Simulation summary

La$_3$Pd$_2$Si$_2$N$_3$ (I4/mmm), silicon-site gallium, 1 in 10 by r2SCAN+SOC -> density of states within about 0.4 eV of the Fermi level 0.320 states/eV per atom
Fe$_5$PtPd$_3$Ni (P4mm) by r2SCAN meta-GGA -> volume 13.3 Å³/atom
TiCoSn (Pnma) by r2SCAN+rVV10 -> density of states within about 0.4 eV of the Fermi level 0.521 states/eV per atom
LiSrBO$_3$ (P2$_1$/c), boron-site germanium, 1 in 4 by MGGAC -> net spin moment of the cell 1.002 μB, largest spin moment on one atom 0.281 μB
(10$\bar{1}$0) Hf$_6$GaP$_2$ surface (P$\bar{6}$2m), 6.2 Å film by GGA-PBEsol -> work function 3.88 eV
ZrMoO5 (C2/c), N substituting for O (site 2 of 3), 10% N by DFT-LDA -> net spin moment of the cell 1 μB, largest spin moment on one atom 0.495 μB
(11$\bar{2}$0) ordered W$_{0.75}$Mo$_{0.25}$C surface (P$\bar{6}$m2), 7.2 Å film by GGA-PBEsol -> work function 4.63 eV
SbSe2 (C2/m), sheet, 2 layers by rev-vdW-DF2 -> mean electron effective mass 0.30 m_e